Simulation summary

We ran HSE06 on interstitial H in the near-interface region of a pseudomorphic In0.5Ga0.5As/InP(001) heterostructure (3.4 Å into the InP from interface 1, bonded to 1 P at charge +1, bonded to 1 In at charge -1, Fermi level at the VBM of In0.5Ga0.5As, against H2 molecules) (remark: one site in one model; not checked against measurements) and found that its formation energy for a defect charge of 0 is 1.72 eV.
We ran rev-vdW-DF2 on CH3CH(CH3)NC(CH2)NCH(CH2)CH2 adsorbed on Ni/Si-terminated NiSi(010) (axes b < a < c) (remark: this method missed its lab check) and found that its formation energy taking CH4(g), NH3(g) and H2(g) as reference states is 5.46 eV.
We ran RPBE//rev-vdW-DF2 on CH3CNH on Pt(111) (remark: the same calculation in rev-vdW-DF2 missed its lab check) and found that its formation energy taking CH4(g), NH3(g) and H2(g) as reference states is 2.38 eV.
When interstitial O in amorphous Ga-Zn-O with an Ga/Zn atomic ratio of 2/1 (at a site where it rests at charge 0 as a peroxide ion, with O bonded to Ga at 1.90 Å, and O bonded to Zn at 2.05 Å, Zn at 2.08 Å, Ga at 2.19 Å, Fermi level at the conduction band minimum, against ½O2) is calculated with DD-PBE0 (remark: a learned potential made the glass; not checked against measurements, and a related check on crystals missed; one site in one model), the energy of formation for charge state 0 is 0.87 eV.